Computed values

Within HSE06 with spin–orbit coupling, electrons in Na3LiP2O7 [C2221] is found to have a thermopower S with 1e+18 carriers/cm³ at 600 K of -498 μV/K, a thermopower S with 1e+19 carriers/cm³ at 600 K of -302 μV/K and a thermopower S with 1e+20 carriers/cm³ at 600 K of -127 μV/K.
Within r²SCAN with spin–orbit coupling, holes in Hg(OH)F [P212121] is found to have a thermopower S with 1e+18 carriers/cm³ at 600 K of 753 μV/K, a thermopower S with 1e+19 carriers/cm³ at 600 K of 555 μV/K, a thermopower S with 1e+20 carriers/cm³ at 600 K of 358 μV/K and a thermopower S with 1e+21 carriers/cm³ at 600 K of 174 μV/K.
Within HSE06 with spin–orbit coupling, electrons in Y4N2SeS2 [C2/m] is found to have a thermopower S with 1e+18 carriers/cm³ at 600 K of -628 μV/K, a thermopower S with 1e+19 carriers/cm³ at 600 K of -430 μV/K, a thermopower S with 1e+20 carriers/cm³ at 600 K of -234 μV/K and a thermopower S with 1e+21 carriers/cm³ at 600 K of -54 μV/K.
Within HSE06 with spin–orbit coupling, electrons in LuBi3O6 [R-3] is found to have a thermopower S with 1e+18 carriers/cm³ at 600 K of -697 μV/K, a thermopower S with 1e+19 carriers/cm³ at 600 K of -499 μV/K, a thermopower S with 1e+20 carriers/cm³ at 600 K of -302 μV/K and a thermopower S with 1e+21 carriers/cm³ at 600 K of -114 μV/K.